ordered Sc0.75Al0.25N [P2/m], +1.5% biaxial strain in the (100) plane by PET-OMAD-S (machine-learned potential) → energy relative to the unstrained structure 6.443 meV per atom, mean in-plane normal stress in the tension-positive convention 6.422 GPa
Ga5InP2Sb4 [P3m1], -0.75% biaxial strain in the (0001) plane by r²SCAN → energy relative to the unstrained structure 1.337 meV per atom, mean in-plane normal stress in the tension-positive convention -1.015 GPa